PBEsol run on Mo3Al in Pm-3n, off-center H on Mo's site (remark: not checked against measurements) finished: formation energy above that of the most favorable H site, at the Mo-rich extreme where the formation energy of a native defect falls to zero = 2.82 eV, formation energy above that of the most favorable H site, at the Al-rich extreme where the formation energy of a native defect falls to zero = 2.14 eV, defect formation energy relative to the lowest-energy H site, with chemical potentials halfway between their extremes = 2.48 eV
B2GP-PLYP-D3(BJ)//ωB97X-D3(BJ) run on gas-phase DEA channel Fe(O2CH)2 + e⁻ → Fe(O2CH) + O2CH⁻ (remark: not checked against measurements; a ground state's spin is unsure) finished: Eth (thermochemical, 0 K) = 1.49 eV
RPBE ΔSCF on r2SCAN+rVV10 geometries run on clean Co(0001), surface Co atom (bonded to 9 Co, and to Cl of the adsorbate; 0.1 Å above the adsorbate-free surface's top heavy atom) beside intact adsorbed SiMe3Cl, surface coverage 1.19 nm⁻² (remark: its lab check passed, but had no case like this; its calibration, in a metal, may not carry over; at best metastable, as a reacted form is lower; about the mean of a spin-split line) finished: Fermi-referenced Co 2p3/2 XPS binding energy calibrated to a single measured peak = 778.10 eV
CCSD(T)//PBE0-D3(BJ) run on gas-phase reaction Sn(iPr)Cl3 → SnHCl3 + propene (remark: not checked against measurements) finished: one-step activation enthalpy at 298 K = 320.3 kJ mol⁻¹